Calculated properties

Within PET-MAD, harmonic (on a structure that the potential relaxed and DFT didn't), B₄Ru₂Tc₂Th (P4₂, #77) (element: Th) is found to have a lowest optical phonon at Γ (negative if imaginary) by a learned potential of 44 cm⁻¹, a highest phonon at Γ without the LO shift by a learned potential of 704 cm⁻¹, a lowest phonon among the waves that double the cell (negative if imaginary) by a learned potential of 44 cm⁻¹, a most imaginary phonon (negative, or 0 if there is none) by a learned potential of 0 cm⁻¹, a top of the phonon spectrum by a learned potential of 715 cm⁻¹ and a mean phonon frequency by a learned potential of 309 cm⁻¹.